First-principles data

Calculations on a (1 1 0)-oriented chalcopyrite CdSiAs2 surface with the study of adsorption in HSE06+D4 (starting from r2SCAN's structures) yield an O adsorption energy (HSE06+D4) of 0.10 eV, a S adsorption energy (HSE06+D4) of -0.37 eV and an E_ads(O) − E_ads(S) (HSE06+D4) of 0.47 eV.